* Mg9Si5 (P63/m), Bi substituting for Mg (11-fold site), 1 in 18: HSE substitutional energy 1.5 eV
* monoclinic MgTi5N6 (No. 12), Mo replacing Ti (Mo_Ti) (site 3 of 3), 1/15 substitution: HSE (remark: doubtful: it includes the strain energy of another functional's geometry) substitutional energy 3.0 eV
* cubic SrAg5 (No. 216), Zr replacing Sr (Zr_Sr), 1/4 substitution: SevenNet-0 (machine-learned potential) substitutional energy 1.0 eV
* orthorhombic Ca2Al2O5 (dicalcium aluminate) (No. 46), Be replacing Al (Be_Al) (4-fold site), 1/8 substitution: BEEF-vdW (remark: doubtful: it includes the strain energy of another functional's geometry) substitutional energy 3.3 eV
* tetragonal ordered Cs0.5K0.5InPb (No. 99), Sr replacing K (Sr_K), 1/4 substitution: r2SCAN+SOC (remark: doubtful) substitutional energy -0.4 eV
* HfZrSnSe6, Bi substituting for Zr in a sheet, 1 in 4: HSE (remark: doubtful: it includes the strain energy of another functional's geometry) substitutional energy 4.5 eV
* L12 NbRu3 (Pm-3m), Rh substituting for Nb, 1 in 8: GGA-PBEsol (remark: doubtful) substitutional energy 1.2 eV
* monoclinic InGa6As7 (No. 8), Te replacing As (Te_As) (site 5 of 7), 1/21 substitution: SevenNet-l3i5 (machine-learned potential) substitutional energy 0.1 eV
* monoclinic YSc2In3Te6 (No. 12), Sb replacing Te (Sb_Te) (site 1 of 2), 1/18 substitution: HSE substitutional energy 1.2 eV
* cubic indium(III) nitride, Pt replacing In (Pt_In), 1/27 substitution: MACE-MPA-0 (machine-learned potential) substitutional energy 2.8 eV
* monoclinic La2Se3 (lanthanum sesquiselenide) (No. 11), As replacing Se (As_Se) (4-fold site), 1/24 substitution: r²SCAN substitutional energy 2.5 eV
* germanium-III, Mg at a substitutional site (Mg_Ge) (site 1 of 2), 1/48 substitution: HSE (remark: doubtful: it includes the strain energy of another functional's geometry) substitutional energy 1.5 eV